{"compound": "vanadium oxyphosphate", "space_group": "P4/n, #85", "method": "r2SCAN+rVV10", "G-modulus [GPa]": 49.0, "modulus of elasticity [GPa]": 111, "Poisson's ratio": 0.13, "calculated density [g cm⁻³]": 3.41, "bulk modulus [GPa]": 36.7, "universal anisotropy factor AU": 3.4}
{"compound": "BaRh2InGa", "space_group": "P4/nmm, #129", "method": "r2SCAN meta-GGA", "D(EF) [per eV per atom]": 0.48}
{"compound": "C4H6O6Zn", "space_group": "P2_1/c, #14", "method": "r2SCAN+rVV10", "Vzz at the Zn nucleus [×10²¹ V/m²]": -7.57, "asymmetry parameter of the electric field gradient at Zn": 0.38, "Zn quadrupolar coupling constant CQ (absolute value) [MHz]": 22.3, "highest Zn NQR frequency [MHz]": 6.52}
{"compound": "TaAsO4", "space_group": "C2/m, #12", "method": "r2SCAN+rVV10", "Vzz at the Ta nucleus [×10²¹ V/m²]": -28.2, "asymmetry parameter of the electric field gradient at Ta": 0.11, "Ta quadrupolar coupling constant CQ (absolute value) [MHz]": 2164, "highest Ta NQR frequency [MHz]": 463, "Vzz at the As nucleus [×10²¹ V/m²]": -28.7, "asymmetry parameter of the electric field gradient at As": 0.33}
{"compound": "Tl3InSn3S8", "space_group": "R-3m", "method": "r2SCAN+rVV10", "intraband plasma frequency [eV]": 2.70, "Fermi velocity vF (rms) [×10⁵ m/s]": 3.60, "figure of merit ρ0λ [×10⁻¹⁶ Ω m²]": 26.7, "lowest plasma frequency ωp [eV]": 2.54, "ωp,max [eV]": 3.01, "ρ × λ (best axis) [×10⁻¹⁶ Ω m²]": 21.9}
{"compound": "V5Al2H2", "space_group": "C2/m", "method": "r2SCAN meta-GGA", "V/N [A^3/atom]": 11.6}
{"compound": "SrGeV2O8", "space_group": "C2/c, #15", "method": "r2SCAN meta-GGA", "first-order pressure coefficient of the electronic gap [meV/GPa]": 24.3, "calculated band gap volume deformation potential [eV]": -1.60, "calculated direct-gap volume deformation potential aV [eV]": -1.03, "bulk modulus [GPa]": 66.1}
{"compound": "Mo2Fe5AlB2", "space_group": "P4/mbm, #127", "method": "r2SCAN meta-GGA", "mean atoms-in-molecules (AIM) basin volume for Mo [Å³]": 13.3, "mean atoms-in-molecules (AIM) basin volume for Fe [Å³]": 11.7, "mean atoms-in-molecules (AIM) basin volume for Al [Å³]": 5.3, "mean atoms-in-molecules (AIM) basin volume for B [Å³]": 7.6}
{"compound": "Cm(NO3)(OH)2", "space_group": "P2_1, #4", "method": "r2SCAN+rVV10", "1s orbital population per H atom (occupied states)": 0.3, "normalized first moment of the occupied H 1s projected density of states about the VBM [eV]": -5.82, "2p orbital population per O atom (occupied states)": 4.6, "normalized first moment of the occupied O 2p projected density of states about the VBM [eV]": -3.46}
{"compound": "Sr2MoO4", "space_group": "Pbca, #61", "method": "r2SCAN+U", "first-order pressure coefficient of the electronic gap [meV/GPa]": -23.8, "calculated band gap volume deformation potential [eV]": 3.17, "calculated direct-gap volume deformation potential aV [eV]": 2.24, "logarithmic volume derivative of the magnetic moment": 0.47, "bulk modulus [GPa]": 133}
{"compound": "Cs2SrCaBi2", "space_group": "P-4m2, #115", "method": "HSE06 hybrid DFT", "calculated bandgap [eV]": 1.56}
{"compound": "LaYAsTe", "space_group": "R3m, #160", "method": "r2SCAN+rVV10", "G-modulus [GPa]": 40.9, "modulus of elasticity [GPa]": 103, "Poisson's ratio": 0.26, "calculated density [g cm⁻³]": 6.16, "bulk modulus [GPa]": 69.9, "universal anisotropy factor AU": 1.4}